Computed values

amorphous SiO$_{2}$ surface bearing 4.1 OH groups per nm², reaction O-[C3H9Si]* + MoO2Cl2 → O-MoO2Cl* + [C3H9Si]Cl at a full inhibitor layer of (dimethylamino)trimethylsilane (bound by SiMe3(NMe2) + H* → SiC3H9* + C2H7N; 2.8 per nm²), less one molecule per cell,, 1.45 nm² periodic slab model by ωB97M-V//r2SCAN+rVV10 (remark: not checked against measurements; one patch of a glass that a learned potential made; the slab has a lower form) -> transition-state energy referenced to the reactants at infinite separation 0.82 eV, activation barrier relative to the adsorbed state 1.32 eV, ΔE, separated reactants → adsorbed products -0.49 eV, reaction energy from the separated reactants to the separated products 0.23 eV
amorphous Si$_{3}$N$_{4}$ with 4.3×10¹⁴ cm⁻² NH$_{2}$ and 4.3×10¹⁴ cm⁻² NH, reaction Ru(dmbd)(CO)3 → RuC9H10O3(NH2)* (in which the surface's Si-N bond parts, with what it took from the surface in brackets; Ru(dmbd)(CO)3 = tricarbonyl(2,3-dimethylbutadiene)ruthenium) at a full inhibitor layer of acetylacetone (enol) (bound by Hacac + NH2* → C5H7O2* + NH3; 3.4 per nm²), 1.16 nm² periodic slab model by HSE06-D3(BJ)//r2SCAN+rVV10 (remark: not checked against measurements; from a constrained structure, not a true saddle; its edge-sharing tetrahedra may be unusually reactive; one patch of a glass that a learned potential made; other bonds change too; the slab has a lower form) -> transition-state energy referenced to the reactants at infinite separation 3.62 eV, activation barrier relative to the adsorbed state 4.23 eV, ΔE$_{TS}$ = E$_{TS}$(with inhibitor) − E$_{TS}$(without inhibitor), best site on each surface 2.71 eV
clean TiN(100), reaction Mo(C6H6)2 → C12H11Mo* + H* (by C-H scission, on the surface's metal atoms) at a full inhibitor layer of aniline (bound by aniline → C6H6N* + ½ H2; 4.5 per nm²), less one molecule per cell,, 1.78 nm² periodic slab model by r2SCAN+rVV10 (remark: not checked against measurements; a structure isn't fully relaxed; other bonds change too) -> transition-state energy referenced to the reactants at infinite separation 0.31 eV, ΔE$_{TS}$ = E$_{TS}$(with inhibitor) − E$_{TS}$(without inhibitor), best site on each surface -0.01 eV, ΔE, separated reactants → adsorbed products 0.23 eV
bare W(110), reaction ZrCp(NMe2)3 → C11H22N3Zr* + H* (by C-H scission; ZrCp(NMe2)3 = (cyclopentadienyl)tris(dimethylamido)zirconium), 1.13 nm² cell by optB88-vdW//r2SCAN+rVV10 (remark: r2SCAN+rVV10 missed its lab check on barriers; crowded by its periodic images) -> transition-state energy referenced to the reactants at infinite separation -2.81 eV
amorphous Al$_{2}$O$_{3}$ surface bearing 7.2 OH groups per nm², reaction O-H* + Hf(NMe2)4 → O-Hf(NMe2)3* + HNMe2 (Hf(NMe2)4 = tetrakis(dimethylamido)hafnium) at a full inhibitor layer of (dimethylamino)trimethylsilane (bound by SiMe3(NMe2) + H* → SiC3H9* + C2H7N; 2.7 per nm²), 1.11 nm² periodic slab model by optB88-vdW//r2SCAN+rVV10 (remark: not checked against measurements; one patch of a glass that a learned potential made; the slab has a lower form) -> transition-state energy referenced to the reactants at infinite separation 0.85 eV, activation barrier relative to the adsorbed state 1.91 eV, ΔE, separated reactants → adsorbed products 0.38 eV, reaction energy from the separated reactants to the separated products 0.53 eV
clean Ru(0001) surface, reaction RuO4 → RuO3* + O* at a full inhibitor layer of 3-hexyne (bound by hexyne → C6H9* + ½ H2; 3.2 per nm²), 1.57 nm² periodic slab model by optB88-vdW//r2SCAN+rVV10 (remark: not checked against measurements; from a constrained structure, not a true saddle; its electronic state is in doubt; the top may be a constrained point on the way into the layer) -> transition-state energy referenced to the reactants at infinite separation -0.83 eV, ΔE$_{TS}$ = E$_{TS}$(with inhibitor) − E$_{TS}$(without inhibitor), best site on each surface 3.73 eV
non-crystalline TiSi$_{2}$O$_{6}$, reaction Ti-O + H2O → Ti-OH + H-O of one molecule with one Ti-O bond, at one typical 1.79 Å bond of the attacked TiO4 unit, leaving O attached to 1 Si and 1 Ti, its other bond at 165° to this one by PBE0-D3(BJ) on r2SCAN+rVV10 geometries (remark: barely checked against measurements; a learned potential made the glass; other bonds change too; probably about 0.2 eV too low, to judge by coupled cluster on molecules; the search is unsure in glasses with a metal; the attacked bond doesn't fully break; counted from a lower form of the glass) -> E$_{TS}$ (vs. free gas + empty glass) 0.52 eV